First-principles data

Formula & Case & Functional & Remark & Shift of the vacuum level from the unmodified surface (against the potential deep in the slab) [eV] \\
\hline
initially clean w-ZnO(10$\bar{1}$0) after exchanging 4.5 O per nm² for 2 F each & 1.34 nm² cell & rev-vdW-DF2//r2SCAN+rVV10 & - & 1.22 \\
reconstructed, initially clean β-Ga$_2$O$_3$(010) slab with 2 Cl substituted for each of 0.7 O atoms per nm² & 1.37 nm² cell & rev-vdW-DF2//r2SCAN+rVV10 & a rebuilt layer, which a real surface needn't reach & -0.73 \\